ZrAuZn₂ in Fm3̄m, cubic
functional: PBEsol
lowest optical-branch frequency at the BZ center (negative for an imaginary mode): 99.86 1/cm

LaAgCuGe2 in I-4m2
functional: PBEsol
lowest optical-branch frequency at the BZ center (negative for an imaginary mode): 54.82 1/cm

Co₂AlSi in Fm3̄m, cubic
functional: r2SCAN
lowest optical-branch frequency at the BZ center (negative for an imaginary mode): 253.3 1/cm

Nb3W4Mo4 in C2/m
functional: PET-OMat-S (machine-learned potential)
lowest optical-branch frequency at the BZ center (negative for an imaginary mode): 65.28 1/cm

TiRh₂Sn in I4/mmm, tetragonal
functional: PET-MAD-S 1.6 (machine-learned potential)
lowest optical-branch frequency at the BZ center (negative for an imaginary mode): 108.2 1/cm

FeCo₅Pd₂ in P3m1, trigonal
functional: PBEsol
lowest optical-branch frequency at the BZ center (negative for an imaginary mode): 29.75 1/cm

Mg2ZnN2 in C2/m
functional: MACE-MPA-0 (machine-learned potential)
remark: doubtful: it relaxed to a cell whose proportions differ from the given one's by over 8%
lowest optical-branch frequency at the BZ center (negative for an imaginary mode): 95.96 1/cm

FeNi₅ in Cmmm, orthorhombic
functional: PBEsol
lowest optical-branch frequency at the BZ center (negative for an imaginary mode): 192.4 1/cm

ordered CdSe₀.₈Te₀.₂ in I4̄, tetragonal
functional: PET-OMat-S (machine-learned potential)
lowest optical-branch frequency at the BZ center (negative for an imaginary mode): 43.67 1/cm

RuPtZnAl in F4̄3m, cubic
functional: PBEsol
lowest optical-branch frequency at the BZ center (negative for an imaginary mode): 170.7 1/cm

LaPtPdIn in R3m
functional: PBEsol
lowest optical-branch frequency at the BZ center (negative for an imaginary mode): 72.57 1/cm

TiSnSe2Te2 in P2/m
functional: rVV10
lowest optical-branch frequency at the BZ center (negative for an imaginary mode): 39.97 1/cm

AlP₃ in R3̄m, rhombohedral
functional: PET-OMAD-S (machine-learned potential)
lowest optical-branch frequency at the BZ center (negative for an imaginary mode): 127.4 1/cm

Zr₄PtGa in P4/mcc, tetragonal
functional: PBEsol
lowest optical-branch frequency at the BZ center (negative for an imaginary mode): 73.05 1/cm

ZrTiSn in I4/mmm, tetragonal
functional: r2SCAN
remark: doubtful
lowest optical-branch frequency at the BZ center (negative for an imaginary mode): 87.90 1/cm

Ba₂CaRuO₆ in Fm3̄m, cubic
functional: PBEsol
remark: not the ground state
lowest optical-branch frequency at the BZ center (negative for an imaginary mode): -57.76 1/cm

Fe₂CoNi₂ in R3̄m, rhombohedral
functional: PET-OMat-S (machine-learned potential)
lowest optical-branch frequency at the BZ center (negative for an imaginary mode): 76.75 1/cm

CaPdNiP₂ in I4̄m2, tetragonal
functional: PBEsol
lowest optical-branch frequency at the BZ center (negative for an imaginary mode): 113.3 1/cm

MgHfSb in P4/nmm, tetragonal
functional: PET-MAD-S 1.6 (machine-learned potential)
lowest optical-branch frequency at the BZ center (negative for an imaginary mode): 90.08 1/cm

CsAsH₂ in Cm, monoclinic
functional: PBEsol
lowest optical-branch frequency at the BZ center (negative for an imaginary mode): 63.55 1/cm

GeAsSe in C2/m
functional: PET-OMAD-S+D3(BJ) (machine-learned potential)
lowest optical-branch frequency at the BZ center (negative for an imaginary mode): 46.88 1/cm

Fr2N2Br in C2/m
functional: PBEsol
lowest optical-branch frequency at the BZ center (negative for an imaginary mode): 38.16 1/cm

Au2AgInSb in P3m1
functional: PBEsol
lowest optical-branch frequency at the BZ center (negative for an imaginary mode): 59.10 1/cm

MgYPd₂ in P4/mmm, tetragonal
functional: PBEsol
lowest optical-branch frequency at the BZ center (negative for an imaginary mode): 101.5 1/cm